single Cu adatom on Cu(100) with 25% of the surface-layer atoms replaced by Ir by transition-state theory on r2SCAN+rVV10 (remark: not checked against measurements; the adatom is partly embedded, or the surface buckles under it; the added element's arrangement is assumed) → rate per path of hopping in the easiest direction (25 °C) 38000 s⁻¹, rate per path of hopping in the easiest direction (100 °C) 1.5e+06 s⁻¹, rate per path of hopping in the easiest direction (250 °C) 1e+08 s⁻¹, rate per path of hopping in the easiest direction (400 °C) 1.1e+09 s⁻¹